When inverse spinel copper cobaltite (space group No. 74) is calculated with r2SCAN+U, the shear modulus is 76 GPa and the Young's modulus is 203 GPa.

We ran r2SCAN+U on CuO (space group R-3c) (remark: not an altermagnet) and found that its spin polarisation of a current along its best direction is 0.00 %, its largest altermagnetic splitting is 0.00 eV and its mean altermagnetic splitting is 0.000 eV.

We ran DFT (r2SCAN) on RuSiO4 (space group No. 4) and found that its magnetic moment is 0.00 μB per atom.

When MnGeSi2N5 (space group P-1) is calculated with DFT (r2SCAN), the density is 4.20 g/cm³, the energy above competing phases is 43 meV/atom and the cohesive energy is 5.29 eV/atom.

We ran DFT (r2SCAN) on Li4Fe3CoAs4 (space group No. 111) and found that its bulk modulus is 58 GPa.

When MnFeB (space group C2/m) (double counting: fixed, kelvin: 600) is calculated with r2SCAN+DMFT at 600 K with a fixed double counting, paramagnetic, the paramagnet's gap by DMFT is 0.0 eV.

When LuCu7O12 (space group No. 204) is calculated with DFT (r2SCAN), the magnetic moment is 0.00 μB per atom.

We ran DFT (r2SCAN) on Nb4Si (space group No. 100) and found that its formation energy is -0.31 eV per atom.